When ZrCp(NMe2)3 adsorbed on Ge(100)-(2×1), with one Cl on each dimer atom (coverage 0.78 per nm², intact) is calculated with r2SCAN+rVV10 (remark: the gap nearly closes, so it's sensitive to the cell and method; at best metastable, as a reacted form is lower in r2SCAN+rVV10), the closest-contact distance between adsorbate N and surface Cl atoms not bonded to each other is 3.17 Å, the largest Δd(Zr-C) on adsorption is -0.017 Å and the largest Δd(Zr-N) on adsorption is 0.015 Å.
We ran r2SCAN+rVV10 on tBuNH2 adsorbed on Si(100)-(2×1), with one Cl on each dimer atom (molecular adsorption, coverage 0.85 nm⁻²) (remark: at best metastable, as a reacted form is lower in r2SCAN+rVV10) and found that its closest-contact distance between adsorbate N and surface Cl atoms not bonded to each other is 3.22 Å.